Calculated properties

crystal & system & theory & remark & effect of solute on work of separation, per solute atom, Rice-Wang (positive = cohesion-enhancing, negative = embrittling), without solute rearrangement to other surface sites [eV] \\
\hline
arsenic at the [1$\bar{1}$0] tilt Σ3 (111) symmetric coincidence-site-lattice grain boundary in BCC Mo & 0.69 nm² per solute atom & DFT (PBEsol) & only its sign in r2SCAN was checked against measurements & -0.32 \\